DFT results

Formula	Case	Method	Remark	Reaction energy with the separated reactants as the zero of energy [eV]
Si0.5Ge0.5(100)-(2×1) with its dimer atoms each bearing one F	etch step (*Si)2SiF2 + F(g) → (*Si)SiF3 + *Si• (F• breaking the Si-Si back bond; once the site has reacted with 1 F2), r(Si–F) 1.59 and 1.59 Å, r(Si–Si) 2.34 and 2.35 Å in the initial state, 1.22 nm² cell	rev-vdW-DF2//r2SCAN+rVV10	not checked against measurements; its electronic state is in doubt; one random arrangement of the alloy	-4.14